Computed values

PBEsol + Boltzmann transport with electron-phonon scattering run on CrB-type YSi (space group Cmcm), axes c < a < b (remark: the same calculation in r2SCAN missed its lab check) finished: phonon-limited resistivity at 295 K (along a) = 66.0 μΩ cm, phonon-limited resistivity at 295 K (along b) = 34.9 μΩ cm, phonon-limited resistivity at 295 K (along c) = 11.2 μΩ cm, phonon-limited resistivity at 295 K (from the conductivity's mean over directions) = 22.6 μΩ cm, electron mean free path at 295 K, as ρλ over the phonon-limited resistivity = 8.06 nm
DFT-HSE06 run on m-HfO2, vacancy-vacancy pair (v_{O}–v_{O}), charge -3, spin 1/2, on the O site with 4 Hf at a mean 2.20 Å and the O site with 4 Hf at a mean 2.20 Å, about Ci symmetry, nucleus: O with 3 Hf at 2.03 to 2.15 Å, 3.58 Å from the atom with the most spin, mean of 2 alike finished: principal ¹⁷O hyperfine value (smallest in size) = -2.71 MHz, principal ¹⁷O hyperfine value (middle in size) = -2.82 MHz, principal ¹⁷O hyperfine value (largest in size) = -4.93 MHz, core-polarization part of the isotropic ¹⁷O hyperfine coupling = 0.37 MHz
harmonic transition-state theory on optB88-vdW//rev-vdW-DF2 run on surface step H2O* + Cl* → HCl* + OH* on the Ni/Si-terminated (111) face of NiSi (remark: the same calculation in rev-vdW-DF2 missed its lab check on barriers) finished: log10 of the forward rate constant in s⁻¹ (200 °C, per site at unit coverages) = 9.3, log10 of the forward rate constant in s⁻¹ (300 °C, per site at unit coverages) = 9.8, log10 of the forward rate constant in s⁻¹ (400 °C, per site at unit coverages) = 10.2, log10 of the backward rate constant in s⁻¹ (300 °C, per site at unit coverages) = 11.4
DFT-r2SCAN run on Σ5 (310) twin boundary in B20 CoSi (remark: not checked against measurements; r2SCAN probably overstates its magnetism) finished: work of separation = 2.96 J/m²